Calculated properties

lithium carbodiimide (space group P42/mnm, tetragonal) by r2SCAN → K0 48 GPa